Simulation summary

Formula & Symmetry & System & Method & Remark & Result \\
\hline
tetragonal Ba$_{2}$LaVO$_{6}$ & I4/m & - & PET-OMat-S (machine-learned potential) & - & lowest optical phonon at the zone centre (negative if imaginary) 35.63 cm⁻¹ \\
Al6S7 & P21/m & - & MACE-MPA-0 (machine-learned potential) & - & volume 18.6 Å³ per atom \\
monoclinic PbSi$_{2}$S & Cm & external pressure of 1.5 GPa & rSCAN & - & density of states within about 0.4 eV of the Fermi level 0.280 states/eV per atom \\
monoclinic BaSrHfTiO$_{6}$ & Cm & -2% uniaxial strain parallel to [001] & r²SCAN & doubtful & hole mass (harmonic mean over directions) 1.240 m_e \\
orthorhombic GeBi$_{2}$Se$_{2}$Te$_{2}$ & Imm2 & external pressure of 2 GPa & r²SCAN & - & volume 30.2 Å³ per atom \\
HfNbTi2Si4 & Pmmm & at 7.5 GPa & GGA-PBEsol & - & volume 14.5 Å³ per atom \\
WMoSe$_{2}$Te$_{2}$ & - & sheet & GGA-PBE & doubtful & work function 4.26 eV \\
trigonal Ga$_{2}$InP$_{3}$ & P3m1 & (0001)-plane biaxial strain: -2.25% & GGA-PBEsol & - & theoretical band gap 0.98 eV \\